DFT results

Po3Bi2, sheet by LDA => electron affinity (EA) 4.57 eV